Q: What does r2SCAN+rVV10 give for SrHf3S6 (space group C2/m)?
A: The reflectance difference between polarizations at 633 nm is 15 points, the mean imaginary relative permittivity ε″ due to interband transitions in the 800–2500 nm range is 0.1, the mean absorption cross section per unit volume of a small sphere in water at wavelengths from 700 to 1350 nm is 21.6 μm² per μm³ and the mean absorption cross section per unit volume of a small sphere in water at wavelengths from 400 to 700 nm is 3.3 μm² per μm³.